LaRh3 in R-3m, at 9 GPa; PBE; density of states within about 0.4 eV of the Fermi level: 0.891 states/eV per atom